Compound  Space group  Case  Method  Remark  Result
B-Gd co-doped wurtzite AlN with 4.17% B and 4.17% Gd on the cation sites  -  σ = 0, Al44B2Gd2N48 SQS (one configuration), homogeneous P reversal, wurtzite → h-BN-like → inverted wurtzite  r2SCAN+rVV10  -  spontaneous polarization (half the charge switched along c) 134.3 μC/cm²; mean travel of the anions relative to the cations 1.179 Å; effective charge of an anion over its travel -2.97 e
β-gallium sesquioxide  C2/m  Si dopant on a Ga site paired with a Ti dopant on a Ga site, charge +1, spin 1/2, on the Ga site with 4 O at a mean 1.84 Å and the Ga site with 6 O at a mean 2.00 Å, about Cs symmetry, nucleus: Ga with 4 O at 1.83 to 1.87 Å, 3.46 Å from the atom with the most spin, mean of 2 alike  hybrid DFT (HSE06)  rough, as it's sensitive to the k-mesh; the isotropic part lacks core polarization  principal ⁶⁹Ga hyperfine value (smallest in size) 4.48 MHz; principal ⁶⁹Ga hyperfine value (middle in size) 4.69 MHz; principal ⁶⁹Ga hyperfine value (largest in size) 6.18 MHz
pristine RuAl(110)  -  ordered monolayer of the carboxylic acid C9H18O2 (R-COOH → RCOO* + ½ H2, R = octyl), coverage 3.99 molecules nm⁻², 1 per surface cell  rev-vdW-DF2  this kind of calculation missed its lab check; r2SCAN+rVV10's magnetism here may be an artefact; such tilts were far too large  tilt of the tails from the surface normal 46 degrees
a free-standing (110) film of 8 cation layers cut from polar orthorhombic (Pca21) ZrO2  -  polar axis c, with 1 × (3 O replaced by 2 N) on each face per 37 Å² cell  r2SCAN+rVV10  not checked against measurements; the k-mesh can miss a band edge  electron affinity (from the bulk band edge, mean of both faces) 1.18 eV
reaction Mo((CH3)3CN)2Cl2* → Mo((CH3)3CN)2Cl* + Cl* on Mo(110) precovered with 6.8 Cl per nm²  -  1.75 nm² surface supercell  harmonic transition-state theory on rev-vdW-DF2  this method missed its lab check on clean surfaces' barriers; a ligand has nearly left the adsorbed molecule; an earlier saddle may be higher; may be too fast, as any rise to the separated fragments isn't counted  log10 of the forward rate constant in s⁻¹ (200 °C) 9.5; log10 of the forward rate constant in s⁻¹ (300 °C) 10.1; log10 of the forward rate constant in s⁻¹ (400 °C) 10.5
dipalladium silicide (Pd2Si)  P-62m  Ta dopant on a Si site, lowest-energy inequivalent site, rich limits bounded by the elemental phases or spontaneous vacancy formation, competing compounds not considered  RPBE on r2SCAN geometries  not checked against measurements  solution energy (Pd-rich, Ta from bulk Ta) -0.32 eV; solution energy (Si-rich, Ta from bulk Ta) 1.66 eV
interstitial O near the a-Al2O3/a-InGa3Zn2O8 interface  -  5.8 Å into the amorphous InGa3Zn2O8 from interface 1, bonded to 1 O at charge +2, bonded to 1 Ga + 2 In + 1 Zn at charge -2, Fermi level at the VBM of amorphous InGa3Zn2O8, against O2 molecules  HISS  one site in one model; not checked against measurements  formation energy (charge +2) -2.04 eV; formation energy (charge +1) -0.76 eV
an O vacancy in amorphous In-Ge oxide (In:Ge = 5:1)  -  mean over 5 sites with 3 In around the O site, Fermi level at the conduction band minimum, against ½O2  hybrid DFT (HSE06)  a learned potential made the glass; not checked against measurements; some of its traps are shallow in r2SCAN, and may ionise in a larger cell; at some sites another trap is over 1 eV lower  formation energy (charge 0) 3.01 eV
O-vacancy defect near the interface between HfO2 and GaAs(110)  -  interface 1 (upper GaAs(110) against HfO2) + 3.2 Å into a-HfO2, site with 4 bonded Hf  hybrid DFT (HSE06)  one site in one model  net spin moment (charge state +1) 1 μB; shortest distance across the vacancy, Hf-Hf (charge state +1) 3.53 Å; largest Hirshfeld spin of one atom, on Hf (charge state +1) 0.26 μB
amorphous In-Ga-Zn oxide (In:Ga:Zn = 2:1:1)  -  In atom (bonded to 6 O; 3.62 Å from the defect) at an O vacancy with one H 2.2 Å away (charge -1; as H on metal; the missing O was bonded to 1 In and 2 Ga; the metals nearest to the vacant site are Ga at 1.0 Å, Ga at 1.8 Å, In at 2.7 Å, In at 3.0 Å and Zn at 3.4 Å)  HSE06 on r2SCAN geometries  such values missed their lab check, which had only other elements; a learned potential made the glass; metals trap two of the electrons, and in HSE06 such forms are almost never as stable as charge +1  quadrupole coupling C_Q of ¹¹⁵In -204 MHz
In-Ga-Zn oxide (amorphous, 2:1:2 metal atomic ratio)  -  nearest metal to an H on metal at an O vacancy holding one H (charge +1)  LAK ΔSCF on r2SCAN geometries  not checked against measurements; a learned potential made the glass; some sites include a lasting rearrangement of the glass  scatter (1σ) of the core-level Ga 2p binding-energy shift (over 9 sites where that is Ga) 0.12 eV; scatter (1σ) of the core-level In 3d binding-energy shift (over 4 sites where that is In) 0.20 eV; scatter (1σ) of the core-level Zn 2p binding-energy shift (over 8 sites where that is Zn) 0.26 eV
clean CoSi2(111) surface with Si–Co–Si trilayer termination  -  surface Si atom (bonded to 3 Co and 3 Si, and to Ti of the adsorbate; level with the adsorbate-free surface's top heavy atom) beside intact adsorbed TiBr4, at a coverage of 0.91/nm²  PBEsol ΔSCF on r2SCAN+rVV10 geometries  its lab check passed, but had no case like this; partly dissociated, with a bond stretched by over 18%; at best metastable, as a reacted form is lower  core-level Si 2p3/2 binding energy (from the Fermi level, calibrated to one measured line) 99.12 eV; core-level Si 2p3/2 binding-energy shift (relative to the substrate's own line) -0.46 eV